First-principles data

Crystal	Space group	Case	Functional	Remark	Result
Ca6AuAg	I4/mmm	neutral interstitial hydrogen, 32 atoms/cell	PBEsol	doubtful: it relaxed to a cell whose proportions differ from the given one's by over 8%	density of states within about 0.4 eV of the Fermi energy 0.862 states/eV per atom
Ag9In2Ga	P4/mmm	neutral indium vacancy defect, 24 atoms/cell	HISS	-	density of states within about 0.4 eV of the Fermi energy 0.255 states/eV per atom
Ag3Cu	P-6m2	substitutional zinc on the copper site, 1-in-9 replacement	HSE06	-	density of states within about 0.4 eV of the Fermi energy 0.265 states/eV per atom
NbMoSeTe3	P3m1	substitutional antimony on the niobium site, 1-in-4 replacement	OFR2	-	density of states within about 0.4 eV of the Fermi energy 0.355 states/eV per atom; total spin magnetic moment of the cell 0.002 μ_B; maximum atom-resolved spin moment 0.001 μ_B
SrPt2Si	P6_222	-	HSE12s	-	density of states within about 0.4 eV of the Fermi energy 0.305 states/eV per atom
Cr3Ni5	Cmmm	Co substituting for Ni (site 1 of 3), 1 in 20	r2SCAN	doubtful: the cell isn't fully relaxed	density of states within about 0.4 eV of the Fermi energy 1.031 states/eV per atom; DOS spin polarization near EF 17.87 %; total spin magnetic moment of the cell 19.38 μ_B; maximum atom-resolved spin moment 2.671 μ_B
HfIr4Al3	P4/mmm	neutral hafnium vacancy defect, 32 atoms/cell	MS0	-	density of states within about 0.4 eV of the Fermi energy 0.281 states/eV per atom
Ir3InAl2	P4/mmm	neutral interstitial nitrogen, 24 atoms/cell	BLYP	-	density of states within about 0.4 eV of the Fermi energy 0.282 states/eV per atom